Simulation summary

When B<sub>2</sub>NP (I-42d, no. 122) is calculated with DFT (PBEsol), the c<sub>13</sub> is 126.2 GPa, the c<sub>33</sub> is 462.4 GPa, the c<sub>44</sub> is 258.8 GPa, the Hill-averaged Poisson ratio is 0.146, the estimated Vickers hardness (empirical correlation) is 34.01 GPa and the speed of sound (longitudinal, polycrystalline) is 12.93 km s⁻¹.
When Ag<sub>2</sub>CuFe (P4/mmm, no. 123) is calculated with PET-OMat-S (machine-learned potential), the c<sub>44</sub> is 54.22 GPa, the Hill-averaged Poisson ratio is 0.350, the speed of sound (longitudinal, polycrystalline) is 4.154 km s⁻¹, the transverse acoustic velocity v<sub>T</sub> in polycrystalline form is 1.993 km s⁻¹ and the Debye temperature (elastic) is 271.0 K.